{"compound": "Pd12Au3Sb", "space_group": "Im-3m, #229", "method": "r²SCAN", "mean formation energy of a set of vacancies [eV]": 1.12}
{"compound": "Sc22Ge20B", "space_group": "I4mm, #107", "system": "nonmagnetic calculation", "method": "r²SCAN", "D_calc [g cm⁻³]": 4.99, "cohesive energy [eV atom⁻¹]": 4.86, "electronic density of states at the Fermi level N(EF) [per eV per atom]": 0.433}
{"compound": "CaCu4Sn2", "space_group": "I4/mcm", "system": "(310) surface", "method": "r²SCAN", "remark": "on (310), with the saddle 0.90 eV below the gas", "CO2 dissociation barrier starting from the gas-phase molecule at the r2SCAN level [eV]": 0.00}
{"compound": "Nd2Mo3O12", "space_group": "Pbcn, #60", "method": "r²SCAN", "D_calc [g cm⁻³]": 3.28, "E_compound − E_competing phases [meV per atom]": 45, "expt.": "Nd2Mo3O12 (C2/c): density 5.14 g/cm³"}
{"compound": "ordered DySe0.5S0.5(10-14)", "space_group": "R-3m, #166", "method": "PET-MAD", "MLIP molecular adsorption energy of N2 (MLIP-relaxed structures) [eV]": -0.30}
{"compound": "Sc4TiN5", "space_group": "I4/mmm, #139", "method": "r²SCAN", "volume per atom [Å3/atom]": 11}
{"compound": "Hf3InN", "space_group": "Cmcm, #63", "method": "r2SCANh", "net magnetic moment μ [μB/atom]": 0.0}
{"compound": "Hg27OS26(110)", "space_group": "F-43m, #216", "method": "r²SCAN", "specific surface energy [J m⁻²]": 0.2}